Formula & Space group & Case & Functional & Remark & Result \\
\hline
tetragonal La5Cu4P4O4Cl2 & I4/mmm & structure optimized with r2SCAN & r2SCAN + spin-orbit coupling + Boltzmann transport with a constant mean free path & the same calculation in r2SCAN missed its lab check; may not be converged; so anisotropic that a polycrystal's value can lie far from the mean; numerically unsure, as it hardly conducts in one direction & 295 K Hall concentration (unsigned, from the mean Hall coefficient) 0.233 ×10²² cm⁻³ \\
Chevrel-type CdMo6S8 & - & structure optimized with r2SCAN & PBEsol + Boltzmann transport with a constant mean free path & the same calculation in r2SCAN missed its lab check & 295 K Hall concentration (unsigned, from the mean Hall coefficient) 6.88 ×10²² cm⁻³; 295 K Hall mobility per nm of MFP 0.289 cm2/V·s \\
Ba3Ga2Al3 & P63/mmc & r2SCAN structure & r2SCAN + Boltzmann transport with a constant mean free path & this method missed its lab check & 295 K Hall concentration (unsigned, from the mean Hall coefficient) 0.720 ×10²² cm⁻³; 295 K Hall mobility per nm of MFP 2.81 cm2/V·s \\
CsCl-type ScCd & - & structure optimized with r2SCAN & r2SCAN + Boltzmann transport with a constant mean free path & this method missed its lab check & 295 K Hall concentration (unsigned, from the mean Hall coefficient) 4.45 ×10²² cm⁻³; 295 K Hall mobility per nm of MFP 1.19 cm2/V·s \\
LaIr2As2 & P4/nmm & r2SCAN structure & r2SCAN + Boltzmann transport with a constant mean free path & this method missed its lab check & 295 K Hall concentration (unsigned, from the mean Hall coefficient) 2.43 ×10²² cm⁻³; 295 K Hall mobility per nm of MFP 1.25 cm2/V·s \\
CaRhIn & Pnma & r2SCAN structure, axes b < a < c & r2SCAN + spin-orbit coupling + Boltzmann transport with a constant mean free path & the same calculation in r2SCAN missed its lab check & 295 K Hall concentration (unsigned, from the mean Hall coefficient) 2.05 ×10²² cm⁻³; 295 K Hall mobility per nm of MFP 1.96 cm2/V·s \\
ZrBeSi & P63/mmc & r2SCAN structure & LAK + Boltzmann transport with a constant mean free path & the same calculation in r2SCAN missed its lab check & 295 K Hall concentration (unsigned, from the mean Hall coefficient) 0.707 ×10²² cm⁻³; 295 K Hall mobility per nm of MFP 2.05 cm2/V·s \\
hcp hafnium metal & P63/mmc & structure optimized with r2SCAN & r2SCAN + spin-orbit coupling + Boltzmann transport with a constant mean free path & the same calculation in r2SCAN missed its lab check & 295 K Hall concentration (unsigned, from the mean Hall coefficient) 4.60 ×10²² cm⁻³; 295 K Hall mobility per nm of MFP 0.949 cm2/V·s \\
MgNi3B2 & P6422 & r2SCAN structure & PBEsol + Boltzmann transport with a constant mean free path & the same calculation in r2SCAN missed its lab check; so anisotropic that a polycrystal's value can lie far from the mean & 295 K Hall concentration (unsigned, from the mean Hall coefficient) 0.472 ×10²² cm⁻³; 295 K Hall mobility per nm of MFP 3.36 cm2/V·s \\
SrPd2As2 & I4/mmm & r2SCAN structure & HSE06 + Boltzmann transport with a constant mean free path & the same calculation in r2SCAN missed its lab check & 295 K Hall concentration (unsigned, from the mean Hall coefficient) 14.1 ×10²² cm⁻³; 295 K Hall mobility per nm of MFP 0.293 cm2/V·s \\
LaPd2Al3 & P6/mmm & r2SCAN structure & LAK + Boltzmann transport with a constant mean free path & the same calculation in r2SCAN missed its lab check & 295 K Hall concentration (unsigned, from the mean Hall coefficient) 11.7 ×10²² cm⁻³; 295 K Hall mobility per nm of MFP 0.443 cm2/V·s \\
Ba2Bi3 & Immm & r2SCAN structure, axes a < b < c & PBEsol + Boltzmann transport with a constant mean free path & the same calculation in r2SCAN missed its lab check; without dispersion, so weakly bound layers or chains may lie too far apart; so anisotropic that a polycrystal's value can lie far from the mean & 295 K Hall concentration (unsigned, from the mean Hall coefficient) 0.516 ×10²² cm⁻³; 295 K Hall mobility per nm of MFP 4.57 cm2/V·s \\
cubic NaPb3 & Pm-3m & structure optimized with r2SCAN & PBEsol + Boltzmann transport with a constant mean free path & the same calculation in r2SCAN missed its lab check & 295 K Hall concentration (unsigned, from the mean Hall coefficient) 7.46 ×10²² cm⁻³; 295 K Hall mobility per nm of MFP 0.821 cm2/V·s \\
orthorhombic ZrIr & Cmcm & crystal structure from r2SCAN, cell edges a, c, b in order of increasing length & HSE06 + Boltzmann transport with a constant mean free path & the same calculation in r2SCAN missed its lab check; so anisotropic that a polycrystal's value can lie far from the mean & 295 K Hall concentration (unsigned, from the mean Hall coefficient) 0.963 ×10²² cm⁻³; 295 K Hall mobility per nm of MFP 3.51 cm2/V·s \\
hcp elemental sodium & - & structure optimized with r2SCAN & PBEsol + Boltzmann transport with a constant mean free path & the same calculation in r2SCAN missed its lab check & 295 K Hall concentration (unsigned, from the mean Hall coefficient) 2.65 ×10²² cm⁻³; 295 K Hall mobility per nm of MFP 1.65 cm2/V·s \\
inverse perovskite Ti3AlN & - & structure optimized with r2SCAN & PBEsol + Boltzmann transport with a constant mean free path & the same calculation in r2SCAN missed its lab check; the lattice has imaginary phonons at 295 K in one or more functionals & 295 K Hall concentration (unsigned, from the mean Hall coefficient) 1.35 ×10²² cm⁻³; 295 K Hall mobility per nm of MFP 2.13 cm2/V·s \\
tetragonal BaPd2As2 & I4/mmm & structure optimized with r2SCAN & HSE06 + Boltzmann transport with a constant mean free path & the same calculation in r2SCAN missed its lab check; so anisotropic that a polycrystal's value can lie far from the mean & 295 K Hall concentration (unsigned, from the mean Hall coefficient) 6.17 ×10²² cm⁻³; 295 K Hall mobility per nm of MFP 0.553 cm2/V·s \\
tetragonal Y3Ni4B4C3 & I4/mmm & structure optimized with r2SCAN & LAK + Boltzmann transport with a constant mean free path & the same calculation in r2SCAN missed its lab check & 295 K Hall concentration (unsigned, from the mean Hall coefficient) 0.890 ×10²² cm⁻³; 295 K Hall mobility per nm of MFP 3.26 cm2/V·s \\
monoclinic Sr3Ge2N2 & P21/m & geometry optimized at the r²SCAN level, axis convention b < a < c & r2SCAN + Boltzmann transport with a constant mean free path & this method missed its lab check; so anisotropic that a polycrystal's value can lie far from the mean; numerically unsure, as it hardly conducts in one direction & 295 K Hall concentration (unsigned, from the mean Hall coefficient) 2.81 ×10²² cm⁻³ \\
hexagonal MgNi6Si6 & P6/mmm & structure optimized with r2SCAN & PBEsol + Boltzmann transport with a constant mean free path & the same calculation in r2SCAN missed its lab check; so anisotropic that a polycrystal's value can lie far from the mean & 295 K Hall concentration (unsigned, from the mean Hall coefficient) 2.16 ×10²² cm⁻³; 295 K Hall mobility per nm of MFP 2.02 cm2/V·s \\
monoclinic Ni3Sn4 & C2/m & r2SCAN-optimized geometry with lattice parameters b < c < a & LAK + Boltzmann transport with a constant mean free path & the same calculation in r2SCAN missed its lab check; so anisotropic that a polycrystal's value can lie far from the mean & 295 K Hall concentration (unsigned, from the mean Hall coefficient) 1.76 ×10²² cm⁻³; 295 K Hall mobility per nm of MFP 2.45 cm2/V·s \\
cubic TiRh3 & Pm-3m & structure optimized with r2SCAN & r2SCAN + Boltzmann transport with a constant mean free path & this method missed its lab check & 295 K Hall concentration (unsigned, from the mean Hall coefficient) 4.53 ×10²² cm⁻³; 295 K Hall mobility per nm of MFP 1.94 cm2/V·s \\
tetragonal YNi4P2 & P42/mnm & structure optimized with r2SCAN & HSE06 + Boltzmann transport with a constant mean free path & the same calculation in r2SCAN missed its lab check & 295 K Hall concentration (unsigned, from the mean Hall coefficient) 1.32 ×10²² cm⁻³; 295 K Hall mobility per nm of MFP 3.14 cm2/V·s \\
hexagonal Ca5Pb3 & P63/mcm & structure optimized with r2SCAN & r2SCAN + spin-orbit coupling + Boltzmann transport with a constant mean free path & the same calculation in r2SCAN missed its lab check; so anisotropic that a polycrystal's value can lie far from the mean & 295 K Hall concentration (unsigned, from the mean Hall coefficient) 0.633 ×10²² cm⁻³; 295 K Hall mobility per nm of MFP 1.98 cm2/V·s \\